First-principles data

When Ca2GaSn in P21/m is calculated with r2SCAN meta-GGA, the absorptive part of the interband relative permittivity at 3 eV is 14 and the absorptive part of the interband relative permittivity at 5 eV is 6.4.